formula, symmetry, case, method, nearest-neighbor Ag-N distance (charge state +1) [Å], "Ag off-site displacement, q = +1 [Å]", nearest-neighbor Ag-N distance (charge state 0) [Å], "Ag off-site displacement, q = 0 [Å]", nearest-neighbor Ag-N distance (charge state -1) [Å], "Ag off-site displacement, q = -1 [Å]"
wurtzite AlN, P63mc, Ag incorporated on the Al sublattice (Ag_{Al}), HSE06, 2.12, 0.01, 2.12, 0.07, 2.14, 0.02